RPBE//rev-vdW-DF2 gives the reaction Ni(dmap)* → Ni* + dmap* on Ni/Si-terminated NiSi(111) precovered with 10.4 O per nm² (1.16 nm² cell, dmap: 1-dimethylamino-2-propoxide) (remark: the surface itself rearranges; the layer rearranges into a lower form than its reference; an adsorbed atom has sunk below the surface; the layer has a lower arrangement that the search missed; the search may have missed a lower arrangement of the layer; may include a further rebuilding of the surface; only an estimate, as no saddle converged) a reverse activation barrier from the separately adsorbed products of 0.79 eV.